[r2SCAN+rVV10] amorphous Al2O3 with 7.2×10¹⁴ OH/cm², reaction CoCp(CO)2 → Co(CO)2* + C5H5* (CoCp(CO)2 = dicarbonyl(cyclopentadienyl)cobalt), simulation cell cross-section 1.11 nm² (remark: one patch of a glass that a learned potential made; other bonds change too; the saddle covers only part of the step; the slab has a lower form): Co–O separation at the saddle point for the bond that forms = 1.96 angstrom, C–Al separation at the saddle point for the bond that forms = 2.16 angstrom, Co-C interatomic distance at the TS geometry (min. of 5 bonds broken in the reaction) = 2.61 angstrom, longest cobalt–carbon distance in the transition state among the 5 such bonds broken in the reaction = 3.84 angstrom, lower bound on ν_imag of the transition state = 27 1/cm